Simulation summary

Within VASP (PBE, k-mesh), VV⁰ in 3C-SiC at (+2, +2, −1)% strain is found to have a photon energy of the ZPL of 0.7953 eV, a HR parameter S of 0.912 and a Stark dipole moment along z of -0.789 D.
strained hexagonal BN (ε = (0, +1.4)%) with C impurities at (0,0), (1,0) and (1,1) on the boron sublattice and at (0,0), (1,0) and (2,1) on the nitrogen sublattice was studied in ΔSCF with r²SCAN (spin-purified singlet), where its photon energy of the ZPL equals 1.951 eV.